DFT (PBEsol) run on GeSi4C5 (I-4) finished: volume = 10.7 Å³ per atom
AM05 run on rhombohedral TiZn (R-3m) finished: volume = 15.1 Å³ per atom
DFT (PBE) run on monoclinic CuGaW2O8 (P2) finished: volume = 11.1 Å³ per atom
rev-vdW-DF2 run on trigonal GeBi3SbTe7 (P3m1), +2.4% uniaxial strain along [11-20] finished: volume = 33.2 Å³ per atom